Calculated properties

[r²SCAN] Sc4IrGa3 in P4/mmm: electrons per atom (filled shells, Sc 3d) = 1.9, band centre from the Fermi level (filled shells, Sc 3d) = -2.30 eV, electrons per atom (filled shells, Ir 5d) = 8.1, band centre from the Fermi level (filled shells, Ir 5d) = -3.16 eV, electrons per atom (filled shells, Ga 4s) = 1.2, band centre from the Fermi level (filled shells, Ga 4s) = -6.77 eV
[r²SCAN] Sc6SiP2Se3 in No. 12: electrons per atom (filled shells, Sc 3d) = 1.8, band centre from the Fermi level (filled shells, Sc 3d) = -3.12 eV, electrons per atom (filled shells, Si 3p) = 3.4, band centre from the Fermi level (filled shells, Si 3p) = -2.09 eV, electrons per atom (filled shells, P 3p) = 4.1, band centre from the Fermi level (filled shells, P 3p) = -3.48 eV
[r²SCAN] Hf3NiGa2Al3 in P-62m: electrons per atom (filled shells, Ga 4p) = 2.5, band centre from the Fermi level (filled shells, Ga 4p) = -3.44 eV, electrons per atom (filled shells, Al 3p) = 2.3, band centre from the Fermi level (filled shells, Al 3p) = -4.02 eV
[r²SCAN] strontium cerium zirconium nitride Sr3Ce2ZrN6 in No. 12: electrons per atom (filled shells, Ce 5d) = 1.7, band centre from the valence band top (filled shells, Ce 5d) = -1.92 eV, electrons per atom (filled shells, Ce 4f) = 0.9, band centre from the valence band top (filled shells, Ce 4f) = -0.74 eV, electrons per atom (filled shells, Zr 4d) = 2.2, band centre from the valence band top (filled shells, Zr 4d) = -1.94 eV
[r2SCAN+U] bismuth vanadium oxide BiV2O6 in No. 2: electrons per atom (filled shells, O 2p) = 4.9, band centre from the valence band top (filled shells, O 2p) = -4.15 eV
[r2SCAN+U] potassium neptunium molybdenum oxide K2NpMoO6 in No. 139: electrons per atom (filled shells, Mo 4d) = 3.6, band centre from the valence band top (filled shells, Mo 4d) = -3.76 eV, electrons per atom (filled shells, O 2p) = 4.7, band centre from the valence band top (filled shells, O 2p) = -3.35 eV
[r²SCAN] NaGdGeO4 in Pnma: electrons per atom (filled shells, Ge 4p) = 1.0, band centre from the valence band top (filled shells, Ge 4p) = -3.29 eV, electrons per atom (filled shells, O 2p) = 5.0, band centre from the valence band top (filled shells, O 2p) = -1.60 eV
[r2SCAN+rVV10] intermetallic Nb3InBi5 in No. 191: electrons per atom (filled shells, Nb 4d) = 4.3, band centre from the Fermi level (filled shells, Nb 4d) = -2.30 eV, electrons per atom (filled shells, In 5s) = 1.9, band centre from the Fermi level (filled shells, In 5s) = -4.85 eV, electrons per atom (filled shells, In 5p) = 1.1, electrons per atom (filled shells, Bi 6s) = 1.8
[r²SCAN] intermetallic MnPt3 in No. 194: electrons per atom (filled shells, Mn 3d) = 5.5, band centre from the Fermi level (filled shells, Mn 3d) = -2.85 eV, electrons per atom (filled shells, Pt 5d) = 9.0, band centre from the Fermi level (filled shells, Pt 5d) = -3.39 eV
[r²SCAN] intermetallic Sr2IrCuGa4 in No. 38: electrons per atom (filled shells, Ga 4p) = 2.4, band centre from the Fermi level (filled shells, Ga 4p) = -2.84 eV
[r2SCAN+rVV10] La4ON2 in No. 166: electrons per atom (filled shells, La 5d) = 1.7, band centre from the Fermi level (filled shells, La 5d) = -2.27 eV, electrons per atom (filled shells, La 4f) = 0.2, band centre from the Fermi level (filled shells, La 4f) = -2.37 eV, electrons per atom (filled shells, O 2p) = 4.8, band centre from the Fermi level (filled shells, O 2p) = -4.85 eV
[r2SCAN+rVV10] BeSn2F6 in C2/c: electrons per atom (filled shells, Sn 5s) = 1.7, band centre from the valence band top (filled shells, Sn 5s) = -2.81 eV, electrons per atom (filled shells, Sn 5p) = 0.9, band centre from the valence band top (filled shells, Sn 5p) = -3.27 eV, electrons per atom (filled shells, F 2p) = 5.6, band centre from the valence band top (filled shells, F 2p) = -3.93 eV
[r2SCAN+rVV10] lithium tin bromide Li2Sn3Br8 in No. 12: electrons per atom (filled shells, Sn 5s) = 2.0, band centre from the valence band top (filled shells, Sn 5s) = -4.96 eV, electrons per atom (filled shells, Sn 5p) = 1.4, electrons per atom (filled shells, Br 4p) = 5.4, band centre from the valence band top (filled shells, Br 4p) = -2.37 eV
[r2SCAN+rVV10] cesium rubidium sodium chloride Cs4Rb3NaCl8 in No. 166: electrons per atom (filled shells, Cs 5p) = 6.0, band centre from the valence band top (filled shells, Cs 5p) = -5.92 eV, electrons per atom (filled shells, Rb 4p) = 6.0, band centre from the valence band top (filled shells, Rb 4p) = -8.11 eV, electrons per atom (filled shells, Cl 3p) = 5.8, band centre from the valence band top (filled shells, Cl 3p) = -0.35 eV
[r2SCAN+rVV10] cesium rubidium chloride CsRbCl6 in No. 10: electrons per atom (filled shells, Cs 5p) = 6.0, band centre from the valence band top (filled shells, Cs 5p) = -6.04 eV, electrons per atom (filled shells, Rb 4p) = 6.0, band centre from the valence band top (filled shells, Rb 4p) = -8.78 eV, electrons per atom (filled shells, Cl 3p) = 5.3, band centre from the valence band top (filled shells, Cl 3p) = -1.59 eV
[r2SCAN+rVV10] C7H7NO3S in No. 2: electrons per atom (filled shells, C 2p) = 2.9, band centre from the valence band top (filled shells, C 2p) = -5.00 eV, electrons per atom (filled shells, H 1s) = 0.7, band centre from the valence band top (filled shells, H 1s) = -5.84 eV, electrons per atom (filled shells, O 2p) = 4.5, band centre from the valence band top (filled shells, O 2p) = -3.47 eV
[r²SCAN] zirconium oxide ZrO2 in No. 12: electrons per atom (filled shells, Zr 4d) = 1.7, band centre from the valence band top (filled shells, Zr 4d) = -2.82 eV, electrons per atom (filled shells, O 2p) = 4.9, band centre from the valence band top (filled shells, O 2p) = -1.84 eV
[r²SCAN] Ca3Ir2Zn in R-3c: electrons per atom (filled shells, Ir 5d) = 8.7, band centre from the Fermi level (filled shells, Ir 5d) = -2.01 eV, electrons per atom (filled shells, Zn 3d) = 10, band centre from the Fermi level (filled shells, Zn 3d) = -7.25 eV
[r²SCAN] intermetallic CaY4Pd5 in No. 123: electrons per atom (filled shells, Y 4d) = 2.0, band centre from the Fermi level (filled shells, Y 4d) = -2.48 eV, electrons per atom (filled shells, Pd 4d) = 9.3, band centre from the Fermi level (filled shells, Pd 4d) = -3.34 eV
[r²SCAN] EuTiO3 in Pm-3m: electrons per atom (filled shells, Eu 5d) = 0.8, band centre from the Fermi level (filled shells, Eu 5d) = -5.35 eV, electrons per atom (filled shells, Eu 4f) = 6.6, band centre from the Fermi level (filled shells, Eu 4f) = -0.15 eV, electrons per atom (filled shells, Ti 3d) = 2.0, band centre from the Fermi level (filled shells, Ti 3d) = -5.84 eV
[r²SCAN] GePoO4 in No. 141: electrons per atom (filled shells, Ge 4s) = 0.5, band centre from the valence band top (filled shells, Ge 4s) = -7.19 eV, electrons per atom (filled shells, Ge 4p) = 0.9, band centre from the valence band top (filled shells, Ge 4p) = -4.16 eV, electrons per atom (filled shells, Po 6p) = 1.5, band centre from the valence band top (filled shells, Po 6p) = -4.87 eV
[r²SCAN] yttrium ruthenium tin carbide Y2RuSnC in No. 123: electrons per atom (filled shells, Sn 5p) = 2.9, band centre from the Fermi level (filled shells, Sn 5p) = -2.69 eV, electrons per atom (filled shells, C 2p) = 3.2, band centre from the Fermi level (filled shells, C 2p) = -3.69 eV
[r²SCAN] erbium sulfide ErS2 in No. 14: electrons per atom (filled shells, Er 5d) = 1.9, electrons per atom (filled shells, S 3p) = 4.5, band centre from the valence band top (filled shells, S 3p) = -3.35 eV
[r2SCAN+rVV10] Ba2Pt4InBi3 in P-4m2: electrons per atom (filled shells, Ba 5p) = 6.0, band centre from the Fermi level (filled shells, Ba 5p) = -13.63 eV, electrons per atom (filled shells, Pt 5d) = 9.2, band centre from the Fermi level (filled shells, Pt 5d) = -3.08 eV, electrons per atom (filled shells, In 5s) = 1.4, band centre from the Fermi level (filled shells, In 5s) = -5.66 eV
[r²SCAN] sodium zirconium fluoride Na5Zr2F13 in No. 12: electrons per atom (filled shells, Zr 4d) = 1.5, band centre from the valence band top (filled shells, Zr 4d) = -2.61 eV, electrons per atom (filled shells, F 2p) = 5.6, band centre from the valence band top (filled shells, F 2p) = -1.39 eV
[r2SCAN+rVV10] PbGaBrCl4 in No. 12: electrons per atom (filled shells, Br 4p) = 5.4, band centre from the valence band top (filled shells, Br 4p) = -0.79 eV, electrons per atom (filled shells, Cl 3p) = 5.4, band centre from the valence band top (filled shells, Cl 3p) = -2.10 eV
[r²SCAN] V3Ni6Ga in P21/m: electrons per atom (filled shells, Ga 4p) = 2.6, band centre from the Fermi level (filled shells, Ga 4p) = -4.41 eV
[r²SCAN] scandium zinc germanide ScZn2Ge2 in No. 63: electrons per atom (filled shells, Sc 3d) = 2.1, band centre from the Fermi level (filled shells, Sc 3d) = -2.19 eV, electrons per atom (filled shells, Zn 3d) = 10, band centre from the Fermi level (filled shells, Zn 3d) = -8.02 eV, electrons per atom (filled shells, Ge 4s) = 1.5, band centre from the Fermi level (filled shells, Ge 4s) = -8.49 eV
[r²SCAN] K2Hf(BO3)2 in No. 166: electrons per atom (filled shells, K 3p) = 6.0, band centre from the valence band top (filled shells, K 3p) = -11.96 eV, electrons per atom (filled shells, Hf 5d) = 1.7, band centre from the valence band top (filled shells, Hf 5d) = -3.99 eV, electrons per atom (filled shells, B 2p) = 1.0, band centre from the valence band top (filled shells, B 2p) = -4.65 eV
[r²SCAN] Rh6InGa5 in Cmmm: electrons per atom (filled shells, Ga 4s) = 1.0, band centre from the Fermi level (filled shells, Ga 4s) = -8.21 eV, electrons per atom (filled shells, Ga 4p) = 2.0, band centre from the Fermi level (filled shells, Ga 4p) = -4.84 eV
[r²SCAN] half-Heusler ScPdSb in F-43m: electrons per atom (filled shells, Sc 3d) = 1.8, band centre from the valence band top (filled shells, Sc 3d) = -2.58 eV, electrons per atom (filled shells, Pd 4d) = 9.3, band centre from the valence band top (filled shells, Pd 4d) = -4.16 eV, electrons per atom (filled shells, Sb 5s) = 1.6, band centre from the valence band top (filled shells, Sb 5s) = -10.24 eV
[r²SCAN] gadolinium gold silicide GdAu2Si2 in No. 139: electrons per atom (filled shells, Gd 5d) = 2.2, band centre from the Fermi level (filled shells, Gd 5d) = -3.10 eV, electrons per atom (filled shells, Gd 4f) = 7.1, band centre from the Fermi level (filled shells, Gd 4f) = -5.89 eV, electrons per atom (filled shells, Au 5d) = 9.6, band centre from the Fermi level (filled shells, Au 5d) = -5.83 eV